First-principles data

When S substituting for N (site 3 of 4) in Hf5Zr2C3N4 in Cm (1 in 12) is calculated with DFT-PBEsol, the density of states within about 0.4 eV of the Fermi level is 0.252 states/eV per atom.
We ran DFT-r2SCAN on a monoclinic CsAuSe<sub>3</sub>(100) slab in C2/c (9.1 Å thick layer) and found that its surface energy is 0.18 J/m2.
We ran DFT-PBEsol on trigonal Ba<sub>2</sub>SrFe<sub>2</sub>PbO<sub>9</sub> in P-3m1 and found that its net moment is 0.49 μB/atom.
We ran DFT-PBEsol on EuZn2Ga2 in P4/nmm and found that its density is 7.551 g/cm³, its mean distance to the nearest neighbour is 2.627 Å and its mean distance from Zn to its 4 nearest neighbours is 2.526 Å.